First-principles data

SiHN(CH3)2(ads) → SiN(CH3)2(ads) + H(ads) on Si-terminated IrSi(011) (axes b < a < c) by r2SCAN+rVV10//rev-vdW-DF2 (remark: the same calculation in rev-vdW-DF2 missed its lab check; the saddle has no imaginary mode on a rigid slab) → activation energy from the adsorbed reactant 1.16 eV
reaction Mo(CH3C(CH2)(CH3)N)((CH3)3CN)(N(CH3)2)2* → Mo((CH3)3CN)(N(CH3)2)2* + CH3C(CH2)(CH3)N* on Mo(110) by r2SCAN+rVV10//rev-vdW-DF2 (remark: the same calculation in rev-vdW-DF2 missed its lab check; only an estimate, as no saddle converged) → activation energy from the adsorbed reactant 0.92 eV